DFT results

At the r²SCAN+rVV10 with HSE06 band edges level, interstitial O in Ge4Se3S [P-1] (an ordered alloy, with the pure elements as reservoirs) (remark: a lower state may be missing; not checked against measurements) shows a formation energy ΔE_f with the Fermi level at the center of the bandgap of -1.49 eV and a lowest-formation-energy charge state at midgap of 0.00 e.
At the rev-vdW-DF2 with HSE06 band edges level, Mn on Bi's site in BiSbTe3 [P2/m] (an ordered alloy, with the pure elements as reservoirs) (remark: an unsure finite-size correction; not checked against measurements) shows a formation energy ΔE_f with the Fermi level at the center of the bandgap of 0.27 eV and a lowest-formation-energy charge state at midgap of -1 e.